formula, symmetry, case, method, remark, isotropic ²⁹Si hyperfine coupling a [MHz], axial ²⁹Si hyperfine coupling b (A∥ = a + 2b) [MHz]
diamond cubic Si, Fd-3m, "Mg on Si's site, charge +1, spin 3/2, about Td symmetry, nucleus: Si with 4 Si at 2.35 to 2.36 Å, 5.93 Å from the atom with the most spin, mean of 12 alike", r²SCAN on HSE06 geometries, a mean over unlike nuclei or directions; the isotropic part lacks core polarization, -5.24, -1.64
beta-Si3N4, P63/m, "Cr on Si's site, charge -1, spin 3/2, about Cs symmetry, nucleus: Si with 4 N at 1.66 to 1.74 Å, 2.97 Å from the atom with the most spin, mean of 2 alike", PBEsol on HSE06 geometries, the isotropic part lacks core polarization, -9.00, 0.55
4H-carborundum, -, "vacancy–titanium defect pair (V_Si–Ti_Si), 4H polytype, charge -3, spin 1/2, on the hexagonal site of Si and the quasi-cubic site of Si, about C1 symmetry, nucleus: Si with 4 C at 1.83 to 1.91 Å, 1.83 Å from the atom with the most spin, the higher in isotropic coupling's size of 2 such", DD-PBE0 on HSE06 geometries, the isotropic part lacks core polarization, 29.9, 0.77